Simulation summary

NH2 adsorbed on bare TaC(100), coverage 0.78 per nm², intact by rev-vdW-DF2 -> length of the shortest adsorbate-to-surface N-Ta bond 2.01 angstrom